First-principles data

formula; case; functional; remark; net s spin on the atom (in its PAW sphere) [electrons]; net p spin on the atom (in its PAW sphere) [electrons]; net d spin on the atom (in its PAW sphere) [electrons]
InGaZnO4 in the amorphous state; "In atom (neighbours O at 2.05, 2.11, 2.11, 2.21 and 2.38 Å; nearest metal Ga at 3.02 Å; 2.8 Å from the defect) at an O vacancy holding one H (charge 0; as H on metal; the missing O was bonded to 3 In and 1 Zn; nearest metals In at 2.1 Å, Zn at 2.3 Å, In at 2.5 Å, In at 2.8 Å and Ga at 3.0 Å)"; LAK on r2SCAN geometries; "a learned potential made the glass; this form is never the stable one in HSE06"; 0.004; 0.003; 0.000